Computed values

compound  symmetry  system  theory  result  lab value
Mg2HgCd3S3Te3  P31m, trigonal  -  r2SCAN meta-GGA  calculated density 5.005 g/cm3; average nearest-neighbour interatomic distance 2.579 Å; cell parameter a 7.558 Å; lattice parameter c 7.144 Å; mean nearest-neighbour (NN) distance of magnesium for a coordination number of 4 2.659 Å; mean nearest-neighbour (NN) distance of mercury for a coordination number of 4 2.743 Å  -
SrPb5Se6  C2/m, monoclinic  -  HSE06 hybrid DFT  calculated density 7.444 g/cm3; average nearest-neighbour interatomic distance 3.092 Å; cell parameter a 7.584 Å; cell parameter along the b axis 13.14 Å; lattice parameter c 7.586 Å; interaxial angle β in the conventional cell 109.5 deg  -
NaLi2H3I2ClBr3  P1, triclinic  -  DFT (PBEsol)  calculated density 2.967 g/cm3; average nearest-neighbour interatomic distance 1.977 Å; cell parameter a 7.322 Å; cell parameter along the b axis 7.512 Å; lattice parameter c 7.560 Å; mean nearest-neighbour (NN) distance of lithium for a coordination number of 4 2.557 Å  -
CsKMg2As2  P4mm  -  r2SCAN meta-GGA  calculated density 3.471 g/cm3; average nearest-neighbour interatomic distance 2.994 Å; cell parameter a 4.582 Å; lattice parameter c 8.439 Å; average As-site bond length (4 nearest neighbors) 2.717 Å  -
VTi2Se6  R-3, rhombohedral  -  r²SCAN+D3(BJ)  calculated density 5.407 g/cm3; average nearest-neighbour interatomic distance 2.520 Å; cell parameter a 6.041 Å; lattice parameter c 18.09 Å; average V-site bond length (6 nearest neighbors) 2.516 Å  -
Sr3CeHg4  Im-3m, cubic  -  DFT (PBEsol)  calculated density 8.646 g/cm3; average nearest-neighbour interatomic distance 3.350 Å; cell parameter a 7.736 Å; mean nearest-neighbour (NN) distance of cerium for a coordination number of 8 3.350 Å; mean nearest-neighbour (NN) distance of strontium for a coordination number of 8 3.350 Å  -
Pb3Zn2Te5  R3m, rhombohedral  -  r²SCAN+rVV10  calculated density 7.078 g/cm3; average nearest-neighbour interatomic distance 2.816 Å; cell parameter a 4.434 Å; lattice parameter c 57.48 Å; average distance from the Te site to the atoms in its nearest-neighbour shell 2.789 Å  -
LaRuZnB2  I-4m2, tetragonal  -  r2SCAN meta-GGA  calculated density 7.203 g/cm3; average nearest-neighbour interatomic distance 2.340 Å; cell parameter a 3.657 Å; lattice parameter c 11.27 Å; average Zn-site bond length (4 nearest neighbors) 2.155 Å  -
RbHS  Cmcm, orthorhombic  6 GPa  r2SCAN meta-GGA  calculated density 3.384 g/cm3; average nearest-neighbour interatomic distance 1.810 Å; distance from rubidium to the closest atom in its first coordination shell 2.758 Å; longest Rb–neighbour distance in the first coordination sphere 3.393 Å; relative volume change -25.36 %  -
SrMgAl2  R3m, rhombohedral  -  r2SCAN meta-GGA  calculated density 2.510 g/cm3; average nearest-neighbour interatomic distance 2.906 Å; cell parameter a 4.531 Å; lattice parameter c 18.52 Å; average Al-site bond length (6 nearest neighbors) 2.804 Å  -
CsTlCu2Br2Cl2  C2, monoclinic  -  r2SCAN meta-GGA  calculated density 4.381 g/cm3; average nearest-neighbour interatomic distance 2.468 Å; cell parameter a 11.09 Å; cell parameter along the b axis 8.312 Å; lattice parameter c 7.683 Å; interaxial angle β in the conventional cell 131.9 deg  -
CaPS2Br  C2/m, monoclinic  -  r²SCAN+D3(BJ)  calculated density 2.866 g/cm3; average nearest-neighbour interatomic distance 2.419 Å; cell parameter a 13.54 Å; cell parameter along the b axis 3.721 Å; lattice parameter c 9.902 Å; interaxial angle β in the conventional cell 92.37 deg  -
HgHfF6  R-3, rhombohedral  -  DFT (PBEsol)  calculated density 5.529 g/cm3; average nearest-neighbour interatomic distance 2.036 Å; cell parameter a 5.870 Å; lattice parameter c 14.89 Å; average F-site bond length (2 nearest neighbors) 2.144 Å  -
ScCu3Al2O6  P-3m1, trigonal  -  r2SCAN meta-GGA  calculated density 4.928 g/cm3; average nearest-neighbour interatomic distance 1.879 Å; cell parameter a 2.965 Å; lattice parameter c 17.06 Å; average Al-site bond length (6 nearest neighbors) 1.949 Å  -
ordered Ta0.5Nb0.5N  Amm2, orthorhombic  -  r2SCAN meta-GGA  calculated density 11.79 g/cm3; average nearest-neighbour interatomic distance 2.198 Å; cell parameter a 5.602 Å; cell parameter along the b axis 8.878 Å; lattice parameter c 5.128 Å; mean nearest-neighbour (NN) distance of niobium for a coordination number of 6 2.220 Å  -
Hf3V3C2N4  P3m1, trigonal  -  r2SCAN meta-GGA  calculated density 10.26 g/cm3; average nearest-neighbour interatomic distance 2.149 Å; cell parameter a 3.108 Å; lattice parameter c 14.87 Å; average Hf-site bond length (6 nearest neighbors) 2.229 Å  -
Ir2GeSb  Pmc21  -  r2SCAN meta-GGA  calculated density 13.79 g/cm3; average nearest-neighbour interatomic distance 2.478 Å; cell parameter a 3.792 Å; cell parameter along the b axis 6.471 Å; lattice parameter c 5.683 Å; average Ir-site bond length (10 nearest neighbors) 2.809 Å  -
Ba2SSe  R-3m  -  r2SCAN meta-GGA  calculated density 4.595 g/cm3; average nearest-neighbour interatomic distance 3.249 Å; cell parameter a 4.618 Å; lattice parameter c 22.64 Å; average Ba-site bond length (6 nearest neighbors) 3.267 Å  -
2H-GaCuO2  P6_3/mmc, hexagonal  -  r2SCAN meta-GGA  calculated density 6.254 g/cm3; average nearest-neighbour interatomic distance 1.890 Å; cell parameter a 2.973 Å; lattice parameter c 11.46 Å; mean nearest-neighbour (NN) distance of gallium for a coordination number of 6 1.992 Å  GaCuO2 (R-3m): density 6.034 g/cm³ (X-ray)
Ga2Al2TeSe5  Cm  -  r²SCAN+D3(BJ)  calculated density 4.967 g/cm3; average nearest-neighbour interatomic distance 2.454 Å; cell parameter a 19.75 Å; cell parameter along the b axis 3.841 Å; lattice parameter c 6.321 Å; interaxial angle β in the conventional cell 93.19 deg  -
Mg2CdIr9  Imm2  -  r2SCAN meta-GGA  calculated density 17.88 g/cm3; average nearest-neighbour interatomic distance 2.675 Å; cell parameter a 8.259 Å; cell parameter along the b axis 8.870 Å; lattice parameter c 4.796 Å; mean nearest-neighbour (NN) distance of magnesium for a coordination number of 12 2.743 Å  -
CsCl-type FeSi  -  (001) biaxial strain, ε = +1%  r2SCAN meta-GGA  calculated density 6.777 g/cm3; average nearest-neighbour interatomic distance 2.373 Å; distance from silicon to the closest atom in its first coordination shell 2.373 Å; longest Si–neighbour distance in the first coordination sphere 2.373 Å; lattice strain Δd/d_0 of the (001) planes -0.533 %  unstrained FeSi (P213): density 6.1 g/cm³ (300 K)
TaTiSi2As2  P4mm  -  r2SCAN meta-GGA  calculated density 7.588 g/cm3; average nearest-neighbour interatomic distance 2.597 Å; cell parameter a 3.480 Å; lattice parameter c 7.858 Å; average Ti-site bond length (9 nearest neighbors) 2.663 Å  -
Au2ZnSnTe4  I-42m  -  r2SCAN meta-GGA  calculated density 7.154 g/cm3; average nearest-neighbour interatomic distance 2.709 Å; cell parameter a 6.301 Å; lattice parameter c 12.72 Å; average Au-site bond length (4 nearest neighbors) 2.722 Å  -